Simulation summary

| Compound | Case | Theory | Product-state bond length of the newly formed Ge–O bond [Å] | Product-state bond length of the newly formed C–O bond [Å] |
|---|---|---|---|---|
| hydroxylated α-cristobalite SiO2(101) with 4.9 single silanols per nm² | reaction O-GeMe3* + O3 → O-GeMe2(OOOMe)* (oxidant's insertion; following O-H* + GeMe4 → O-GeMe3* + CH4; the grafted Ge is bonded to one O of the surface), 1.63 nm² slab cell | r2SCAN+rVV10 | 1.82 | 1.42 |